With r2SCAN, we obtain for monoclinic Hf$_3$TiN$_5$ (C2/m) an energy of formation of -1.87 eV per atom.